Computed values

ScZn₃(0001) [P6₃/mmc] (8.8 Å slab) was studied in GGA-PBE (remark: doubtful), where its near-Fermi-level density of states (DOS, window half-width ≈ 0.2 eV) equals 0.567 states/eV per atom.
Within GGA-PBEsol, Cu [Fm-3m] is found to have a near-Fermi-level density of states (DOS, window half-width ≈ 0.2 eV) of 0.285 states/eV per atom and an average electron speed at the Fermi level of 11.33 10⁵ m/s.
Au(110) [Im-3m] (4.6 Å slab) was studied in GGA-PBEsol, where its near-Fermi-level density of states (DOS, window half-width ≈ 0.2 eV) equals 0.334 states/eV per atom.
CaNiZnP₂(100) [I-4m2] (3.9 Å slab) was studied in PBE+rVV10L, where its near-Fermi-level density of states (DOS, window half-width ≈ 0.2 eV) equals 0.681 states/eV per atom.
The (001) surface of Ni3In2Bi2 [C2/m] (5.1 Å film) was studied in r²SCAN, where its near-Fermi-level density of states (DOS, window half-width ≈ 0.2 eV) equals 0.711 states/eV per atom.
Within r2SCAN+D4, K₂Au₃(100) [Immm] (9.7 Å slab) (remark: doubtful) is found to have a near-Fermi-level density of states (DOS, window half-width ≈ 0.2 eV) of 0.164 states/eV per atom.
ZrTa₂C₃ [Immm] was studied in vdW-DF-cx, where its near-Fermi-level density of states (DOS, window half-width ≈ 0.2 eV) equals 0.291 states/eV per atom.
Within WC, the (001) surface of α-MoSi2 [I4/mmm] (15.7 Å film) (remark: doubtful) is found to have a near-Fermi-level density of states (DOS, window half-width ≈ 0.2 eV) of 0.277 states/eV per atom.